First-principles data

According to r2SCAN, an In atom (bonded to 5 O; 3.52 Å from the defect) at interstitial H (charge -1; as H on metal; nearest metals Ga at 1.6 Å, Zn at 1.7 Å, In at 3.3 Å, Ga at 3.4 Å and In at 3.4 Å) in amorphous InGaZnO4 of low density (5.24 g/cm³) (remark: such values missed their lab check, which had only other elements; a learned potential made the glass; usually not the lowest form at this charge) has a quadrupole coupling C_Q of ¹¹⁵In of 342 MHz and a field-gradient asymmetry η of 0.89.